First-principles data

r2SCAN+rVV10 run on Rb2PtBr4 (space group P4/mmm) finished: calculated density = 4.55 g cm⁻³, energy relative to competing phases = 47 meV per atom, cohesive energy per atom = 3.24 eV/atom